Simulation summary

When ZnHg2TeSSe in P21 is calculated with PET-MAD-S 1.6 (machine-learned potential), the bulk modulus B_0 is 50 GPa.

When ordered Ru3ZnSi0.5Ge1.5 in I4mm is calculated with PBEsol, the bulk modulus B_0 is 228 GPa.

When Na2YScSeS3 in Pm is calculated with HSE06, the bulk modulus B_0 is 49 GPa.

We ran SOGGA on Y2O2ClBr in P4mm and found that its bulk modulus B_0 is 44 GPa.

We ran PBEsol on Ga3AsSb2 in P3m1 and found that its bulk modulus B_0 is 56 GPa.

When TiAuAl in F-43m is calculated with LDA, the bulk modulus B_0 is 140 GPa.

We ran PET-OMat-S (machine-learned potential) on ordered Ga0.75Al0.25P0.75Sb0.25 in R3m and found that its bulk modulus B_0 is 65 GPa.

We ran PBEsol on AlGaS3 in Cc and found that its bulk modulus B_0 is 34 GPa.

We ran PBEsol on HfGaAl in Pmma and found that its bulk modulus B_0 is 118 GPa.

When Zr2PdCu in P4/mmm is calculated with HSE06, the bulk modulus B_0 is 135 GPa.

When TiAlAg2 in Cmcm is calculated with EAM (force field) (remark: doubtful: it relaxed to a cell whose proportions differ from the given one's by over 8%), the bulk modulus B_0 is 102 GPa.

When ordered Ga0.8Al0.2As in Imm2 is calculated with GFN1-xTB (tight binding), the bulk modulus B_0 is 55 GPa.

We ran r2SCAN on Ba3PCl3 in Pm-3m and found that its bulk modulus B_0 is 31 GPa.

We ran PET-OMat-S (machine-learned potential) on TaCuCo4 in F-43m and found that its bulk modulus B_0 is 191 GPa.

When Y4Au3Zn in P4/mmm is calculated with PBEsol, the bulk modulus B_0 is 87 GPa.

When ordered LaSe0.25S0.75At in Cm is calculated with HSE06+D3(BJ), the bulk modulus B_0 is 31 GPa.

When ordered Rb0.5Li0.5CuBr2 in I222 is calculated with HSEsol, the bulk modulus B_0 is 11 GPa.

We ran PBEsol on Ba3SrZn2P2Sb2 in Pm and found that its bulk modulus B_0 is 32 GPa.

When Hf6Al3CN2 in C2/m is calculated with PBEsol, the bulk modulus B_0 is 154 GPa.

We ran PET-OMAD-S (machine-learned potential) on In2Al2As3Bi in Amm2 and found that its bulk modulus B_0 is 52 GPa.

When MgSc3FeCo in I4/mmm is calculated with PET-OMat-S (machine-learned potential), the bulk modulus B_0 is 70 GPa.

We ran PBEsol on Ga4Bi3Sb in P-43m and found that its bulk modulus B_0 is 44 GPa.

We ran PET-OMAD-S (machine-learned potential) on Sn2CGe in R3m and found that its bulk modulus B_0 is 74 GPa.

We ran r2SCAN+rVV10 on Sn3Ge2S10 in P-3m1 and found that its bulk modulus B_0 is 37 GPa.